α-cristobalite SiO2(101) with 4.9 single silanols per nm², band of the rock of CH3 bonded to Si (the 3rd highest in wavenumber of 3 such; one mode per cell) at the reacting site before the step O-SiMe3* + InMe3 → O-InMe2* + SiMe4 (earlier: SiMe3(NMe2) binds at O-H and loses NMe2 as HNMe2), 1.6 nm² cell; PBEsol (remark: not checked against measurements; less sure, as it couples to atoms that were held; rough, from few k-points); in-plane IR intensity per cell (x + y) 1.4 km/mol
pristine Si(001)(2×1), band of the rock of SnH3 bonded to Ge (2 modes per cell) at the reacting site after the step SnH4(g) → SnH3* + H* (at neighbouring atoms of two dimers in one row (bare Ge and bare Ge)), 2.4 nm² cell; r2SCAN+rVV10 (remark: not checked against measurements; the product may have lower forms); IR band intensity per simulation cell (electric field along the surface normal) 0.9 km/mol
(0001) face of beta-Si3N4 carrying 6.0 NH2 sites and 6.0 NH sites per nm², band of the N-H stretch of weakly hydrogen-bonded NH bonded to Hf and Si (one mode per cell) at the reacting site after the step N-Hf(NH2)(NEtMe)2* + NH3 → N-Hf(NH2)2(NEtMe)* + HNEtMe (earlier: Hf(NEtMe)4 binds at N-H and loses NEtMe as HNEtMe, then NH3 replaces the grafted group's NEtMe with NH2, releasing HNEtMe), 1.5 nm² cell; rev-vdW-DF2 (remark: not checked against measurements; the product may have lower forms); IR band intensity per simulation cell (electric field along the surface normal) 2.8 km/mol